[LDA] CrV3 in Fm-3m: DOS within ~0.4 eV of E_F = 1.217 states/eV per atom
[MS2] Ta3Sn in Pm-3n: DOS within ~0.4 eV of E_F = 1.001 states/eV per atom
[PBE] PbBiAu4 in F-43m: DOS within ~0.4 eV of E_F = 0.326 states/eV per atom
[TPSS] rock-salt tantalum carbide in Fm-3m (remark: doubtful): DOS within ~0.4 eV of E_F = 0.308 states/eV per atom
[PBE] L12 AlZr3: DOS within ~0.4 eV of E_F = 0.878 states/eV per atom, enthalpy of mixing ΔH_mix with respect to pure Fm-3m zirconium and Fm-3m aluminum = -334.6 meV/atom
[PBE] ZrTiN2 in P4/mmm, 1 + 1 superlattice: DOS within ~0.4 eV of E_F = 0.434 states/eV per atom, direction-averaged Drude plasma frequency = 7.561 eV, bare in-plane plasma frequency ω_p,ab = 7.554 eV, free-carrier plasma energy in the c direction = 7.573 eV, directionally averaged resistivity–mean free path product = 6.515 10⁻¹⁶ Ω m², (ρλ)_ab = 6.573 10⁻¹⁶ Ω m²
[PBE] Mo2TiB6 in R-3m: DOS within ~0.4 eV of E_F = 0.410 states/eV per atom, arithmetic mean of the Voigt and Reuss shear moduli = 184.4 GPa, polycrystalline Young's modulus (Hill) = 453.7 GPa, highest phonon frequency at q = 0 for the cell used in the calculation = 877.4 cm-1, energy of mixing ΔE_mix (reference states: MoB2 and TiB2, both in space group P6/mmm) = -26.61 meV/atom, Hill-averaged Poisson ratio = 0.230
[PBE] PtCu3 in Pm-3m: DOS within ~0.4 eV of E_F = 0.414 states/eV per atom